Computed values

- InAlSe3 in Cmc21, -1.5% biaxial strain in the (010) plane: DD-RSH-CAM calculated E_gap 2.6 eV
- RhTeBr in P3m1: vdW-DF2 mean atomic volume 28 Å3/atom
- C10H6Cl2N2S2 in P-1, No. 2, at 2 GPa: r²SCAN+D3(BJ) electron band mass 0.80 mₑ
- NpNi2Ge2 in P4/mmm, No. 123, ε_[001] = +0.5%, uniaxial: PBEsol a 3.962 angstrom, average nearest-neighbor distance 2.476 angstrom, d_max from Ni to its first coordination shell 2.330 angstrom
- ordered Hg0.4Zn0.6Se0.8Te0.2 in Imm2, No. 44: MACE-MPA-0 (machine-learned potential) (remark: without LO-TO splitting) maximum zone-center phonon frequency (no LO-TO splitting) 205 cm^-1
- MoPtSe3Te in Cm: HSE06+D3(BJ) calculated E_gap 0.0 eV
- Mg2Ta2O7 in C2/m, No. 12, ε_[100] = -0.5%, uniaxial: r2SCAN electron band mass 1.81 mₑ
- Pb3CdSe4 in Amm2, No. 38, at 4 GPa: GW (G0W0@HSE06) calculated E_gap 0.7 eV